{"formula": "Si", "case": "hydrogen–selenium defect pair (Hᵢ–Se_Si), charge 0, C3v symmetry, local vibrational mode: the 2nd highest of 2, a bend or wag of H across its bond to Si, 2-fold degenerate", "xc": "RPBE at r2SCAN's lattice", "vibrational wavenumber in the harmonic approximation using a cell with 64 sites and a single k point [cm⁻¹]": 788}
{"formula": "amorphous SiO₂ surface with 4.1 OH groups per nm²", "case": "band of the C-C stretch of CH bonded to two C and Hf (the higher in wavenumber of 2 such; 2 modes per cell) at the reacting site after the step O-H* + O-Hf(C5H5)(NMe2)2* → (O)2Hf(C5H5)(NMe2)* + HNMe2 (earlier: HfCp(NMe2)3 binds at O-H and loses NMe2 as HNMe2), 1.5 nm² surface cell", "xc": "rev-vdW-DF2", "remark": "such values missed their lab check in r2SCAN+rVV10; one small patch, and a learned potential made the glass; the product may have lower forms", "intensity-weighted average harmonic wavenumber [cm⁻¹]": 1359}